Simulation summary

Task: estimate the r²SCAN+rVV10 result for a free-standing (100) film of 8 cation layers cut from tetragonal (P42/nmc) HfO2 (indexed on a 3.6 × 3.6 × 5.2 Å cell, with 3 × (O replaced by 2 F) on each face per 37 Å² cell) (remark: not checked against measurements; it may have no barrier to the lower form; only metastable).
Answer: spacing between cation layers 7 and 8 (counted from the face with the higher vacuum level) 1.699 Å

Task: estimate the r²SCAN+rVV10 result for a free-standing (011) film of 8 cation layers cut from polar orthorhombic (Pca21) ZrO2 (polar axis c, with 5 H2O taken up on each face per 38 Å² cell) (remark: not checked against measurements).
Answer: spacing between cation layers 7 and 8 (counted from the polarization's positive face) 1.803 Å